Simulation summary

Compound & System & Theory & Remark & Thermochemical threshold at 0 K [eV] \\
\hline
gas-phase dissociative electron attachment e⁻ + CuCl(C2Me2) → Cu(C2Me2)⁻ (as loosely held pieces) + Cl & C2Me2: 2-butyne & CCSD(T)//ωB97X-D3(BJ) & not checked against measurements & 4.27 \\
the gas-phase dissociative electron attachment e⁻ + BH(tBu)2 → BH(tBu) + tBu⁻ & - & CCSD(T)//ωB97X-D3(BJ) & not checked against measurements & 4.03 \\
gas-phase ion-pair formation e⁻ + HfCl(NMe2) → HfCl⁻ + NMe2⁺ (rearranged) + e⁻ & - & r2SCAN-D4//ωB97X-D3(BJ) & not checked against measurements; the spin-orbit correction may lower a closed shell slightly too much & 9.46 \\
gas-phase dissociative ionization e⁻ + MgCp(SiH3) → MgCp⁺ + SiH3 + 2 e⁻ & - & r2SCAN-D4//ωB97X-D3(BJ) & not checked against measurements & 9.05 \\
the gas-phase dissociative electron attachment e⁻ + HfH(NMe2)2 → Hf(NMe2)2 + H⁻ & - & r2SCAN-D4//ωB97X-D3(BJ) & not checked against measurements & 2.65 \\
the gas-phase dissociative electron attachment e⁻ + ScCl2(NMe2) → ScCl(NMe2)⁻ + Cl & - & r2SCAN-D4//ωB97X-D3(BJ) & not checked against measurements & 4.53 \\
gas-phase ion-pair formation e⁻ + SeMe(NHtBu) → SeMe⁻ + NHtBu⁺ (rearranged) + e⁻ & - & ωB97M-V//ωB97X-D3(BJ) & not checked against measurements & 5.51 \\
gas-phase dissociative ionization e⁻ + Rh(NMe2)2 → Rh(NMe2) + NMe2⁺ (rearranged) + 2 e⁻ & - & ωB97M-V//ωB97X-D3(BJ) & not checked against measurements; unsure, as CCSD(T) disagrees & 8.26 \\
gas-phase ion-pair formation e⁻ + ZnHPh → ZnH⁺ + Ph⁻ + e⁻ & - & CCSD(T)//ωB97X-D3(BJ) & not checked against measurements & 10.45 \\
gas-phase dissociative ionization e⁻ + PtF(acac) → Pt(acac) + F⁺ + 2 e⁻ & acac: acetylacetonato & PBE0-D3(BJ)//ωB97X-D3(BJ) & not checked against measurements & 21.84 \\
the gas-phase ion-pair formation e⁻ + Sc(iPr)Cl2 → Sc(iPr)Cl⁺ + Cl⁻ + e⁻ & - & CCSD(T)//ωB97X-D3(BJ) & not checked against measurements & 7.74 \\
the gas-phase dissociative electron attachment e⁻ + TeMePh → TeMe⁻ + Ph & - & ωB97M-V//ωB97X-D3(BJ) & not checked against measurements & 1.02 \\